With PET-MAD-S 1.6 (machine-learned potential), we obtain for CaF2-type CoSi2 (under biaxial strain of -1.6% in the (001) plane) an energy difference ΔE with respect to the unstrained lattice of 4.105 meV atom⁻¹ and a mean in-plane stress σ∥ (positive = tensile) of -3.127 GPa.
With r²SCAN+rVV10, we obtain for h-BN [P6_3/mmc] (under uniaxial strain of +1% in the [0001] direction) an energy difference ΔE with respect to the unstrained lattice of -0.223 meV atom⁻¹ and a σ (uniaxial, tension positive) of 0.361 GPa.
Calculations on trigonal SnSi5 [P3m1] (under biaxial strain of +1.2% in the (0001) plane) with r2SCAN yield an energy difference ΔE with respect to the unstrained lattice of 3.724 meV atom⁻¹ and a mean in-plane stress σ∥ (positive = tensile) of 2.209 GPa.
With SevenNet-l3i5 (machine-learned potential), we obtain for orthorhombic MnFe2Pt3Ni6 [Pmm2] (+4.5% [001]/[100] shear strain) an energy difference ΔE with respect to the unstrained lattice of 6.737 meV atom⁻¹ and a shear stress σs of 3.907 GPa.
With MACE-MPA-0 (machine-learned potential), we obtain for tetragonal MnFeNi2 [P4/mmm] (under biaxial strain of -3% in the (001) plane) an energy difference ΔE with respect to the unstrained lattice of 16.53 meV atom⁻¹ and a mean in-plane stress σ∥ (positive = tensile) of -8.055 GPa.
Calculations on trigonal Mg3Zn5S7Se [P3m1] (under biaxial strain of -1% in the (11-20) plane) with PET-OMat-S (machine-learned potential) yield an energy difference ΔE with respect to the unstrained lattice of 1.462 meV atom⁻¹ and a mean in-plane stress σ∥ (positive = tensile) of -1.061 GPa.
Calculations on tetragonal Bi2O2Se [I4/mmm] (under uniaxial strain of +1.5% in the [001] direction) with PBEsol yield an energy difference ΔE with respect to the unstrained lattice of 1.384 meV atom⁻¹ and a σ (uniaxial, tension positive) of 1.545 GPa.
Calculations on tetragonal Cd3STe2 [I-4m2] (under biaxial strain of +2% in the (100) plane) with Stillinger-Weber (force field) yield an energy difference ΔE with respect to the unstrained lattice of 6.629 meV atom⁻¹ and a mean in-plane stress σ∥ (positive = tensile) of 1.694 GPa.
With r²SCAN+rVV10, we obtain for β-WSi2 (under biaxial strain of -2% in the (11-20) plane) an energy difference ΔE with respect to the unstrained lattice of 19.97 meV atom⁻¹ and a mean in-plane stress σ∥ (positive = tensile) of -12.49 GPa.
With PET-MAD-S 1.6 (machine-learned potential), we obtain for trigonal Pt2NiCuAl5 [P3m1] (+1.5% strain along [0001], no Poisson relaxation) an energy difference ΔE with respect to the unstrained lattice of 1.865 meV atom⁻¹ and a σ (uniaxial, tension positive) of 2.434 GPa.
Calculations on a sheet of In2SeS (biaxially strained in plane by +1.2%) with PBEsol yield an energy difference ΔE with respect to the unstrained lattice of 1.564 meV atom⁻¹ and a mean normal membrane stress (tension positive) of 0.875 N/m.
With PET-OMat-S (machine-learned potential), we obtain for CuMg [Pm-3m] (+0.75% shear strain between [001] and [110]) an energy difference ΔE with respect to the unstrained lattice of 0.162 meV atom⁻¹ and a shear stress σs of 0.445 GPa.
Calculations on Hf2Ta3WC6 [C2] (-1% uniaxial strain along [100]) with SevenNet-l3i5 (machine-learned potential) yield an energy difference ΔE with respect to the unstrained lattice of 1.218 meV atom⁻¹ and a σ (uniaxial, tension positive) of -3.372 GPa.
With PET-OMat-S (machine-learned potential), we obtain for rhombohedral Hf2Ti3N5 [R-3m] (under biaxial strain of +2% in the (0001) plane) an energy difference ΔE with respect to the unstrained lattice of 11.93 meV atom⁻¹ and a mean in-plane stress σ∥ (positive = tensile) of 8.918 GPa.
Calculations on rhombohedral Co4GeSi3 [R3] (under uniaxial strain of +2% in the [11-20] direction) with LDA yield an energy difference ΔE with respect to the unstrained lattice of 3.862 meV atom⁻¹ and a σ (uniaxial, tension positive) of 5.753 GPa.
Calculations on hexagonal K5CuSe3 [P-62m] (+1.5% biaxial strain parallel to (0001), zero out-of-plane strain) with PET-OMat-S (machine-learned potential) yield an energy difference ΔE with respect to the unstrained lattice of 2.287 meV atom⁻¹ and a mean in-plane stress σ∥ (positive = tensile) of 0.642 GPa.
With PBEsol, we obtain for orthorhombic CoNi4Si10 [Immm] (+2.4% biaxial strain parallel to (001), zero out-of-plane strain) (remark: doubtful) an energy difference ΔE with respect to the unstrained lattice of 16.17 meV atom⁻¹.
Calculations on cotunnite (PbCl2) [Pnma] (under biaxial strain of +1.5% in the (010) plane) with PBE yield an energy difference ΔE with respect to the unstrained lattice of 0.933 meV atom⁻¹ and a mean in-plane stress σ∥ (positive = tensile) of 0.339 GPa.
Calculations on a sheet of PtZrTiS6 (biaxially strained in plane by +0.75%) with PET-OMat-S (machine-learned potential) yield an energy difference ΔE with respect to the unstrained lattice of 0.903 meV atom⁻¹ and a mean normal membrane stress (tension positive) of 0.531 N/m.
Calculations on Mg4SnGeSi2N8 [P1] (+2.25% uniaxial strain along [100], other dimensions held) with PBE yield an energy difference ΔE with respect to the unstrained lattice of 4.622 meV atom⁻¹ and a σ (uniaxial, tension positive) of 5.693 GPa.
Calculations on trigonal LaLuO3 [P3m1] (+3% biaxial strain parallel to (0001), zero out-of-plane strain) with PBEsol yield an energy difference ΔE with respect to the unstrained lattice of 26.93 meV atom⁻¹ and a mean in-plane stress σ∥ (positive = tensile) of 9.700 GPa.
Calculations on 2H-SnS2 [P-3m1] (under biaxial strain of +0.8% in the (0001) plane) with MACE-MPA-0+D3(BJ) (machine-learned potential) yield an energy difference ΔE with respect to the unstrained lattice of 1.576 meV atom⁻¹ and a mean in-plane stress σ∥ (positive = tensile) of 1.395 GPa.
Calculations on trigonal HfMoSi2C4 [P3m1] (under biaxial strain of -2% in the (0001) plane) with PBE yield an energy difference ΔE with respect to the unstrained lattice of 12.15 meV atom⁻¹ and a mean in-plane stress σ∥ (positive = tensile) of -7.941 GPa.
With PBEsol, we obtain for orthorhombic Ir2Se3 [Pbcn] (+3% biaxial strain parallel to (001), zero out-of-plane strain) (remark: doubtful) an energy difference ΔE with respect to the unstrained lattice of 34.16 meV atom⁻¹.
With PBE, we obtain for monoclinic Zn4AlVO8 [P2/m] (under uniaxial strain of +0.8% in the [001] direction) an energy difference ΔE with respect to the unstrained lattice of 0.250 meV atom⁻¹ and a σ (uniaxial, tension positive) of 1.417 GPa.
With GFN1-xTB (tight binding), we obtain for orthorhombic Ga4P3Sb [Amm2] (under uniaxial strain of +1.5% in the [100] direction) an energy difference ΔE with respect to the unstrained lattice of 1.480 meV atom⁻¹ and a σ (uniaxial, tension positive) of 1.301 GPa.
With PET-OMat-S (machine-learned potential), we obtain for tetragonal SrMnSbF [P4/nmm] (under biaxial strain of -0.75% in the (001) plane) (remark: doubtful: it relaxed to a cell whose proportions differ from the given one's by over 8%) an energy difference ΔE with respect to the unstrained lattice of 0.523 meV atom⁻¹ and a mean in-plane stress σ∥ (positive = tensile) of 0.167 GPa.
With PBEsol, we obtain for W3MoO12 [I4mm] (+1% biaxial strain in the (001) plane) (remark: doubtful) an energy difference ΔE with respect to the unstrained lattice of 3.704 meV atom⁻¹.
With RPBE, we obtain for tetragonal BeGeP2 [I-42d] (under uniaxial strain of +3% in the [001] direction) an energy difference ΔE with respect to the unstrained lattice of 6.206 meV atom⁻¹ and a σ (uniaxial, tension positive) of 3.770 GPa.
Calculations on rhombohedral PbSi5N8 [R-3m] (under biaxial strain of -0.75% in the (0001) plane) with SevenNet-l3i5 (machine-learned potential) yield an energy difference ΔE with respect to the unstrained lattice of 1.938 meV atom⁻¹ and a mean in-plane stress σ∥ (positive = tensile) of -4.360 GPa.
With PET-MAD-S 1.6+D3(BJ) (machine-learned potential), we obtain for O1-NiO2 [P-3m1] (under biaxial strain of -0.5% in the (0001) plane) an energy difference ΔE with respect to the unstrained lattice of 0.613 meV atom⁻¹ and a mean in-plane stress σ∥ (positive = tensile) of -2.087 GPa.
Calculations on orthorhombic Al4PAs3 [Pmm2] (under biaxial strain of +3% in the (001) plane) with PBEsol yield an energy difference ΔE with respect to the unstrained lattice of 12.96 meV atom⁻¹ and a mean in-plane stress σ∥ (positive = tensile) of 3.039 GPa.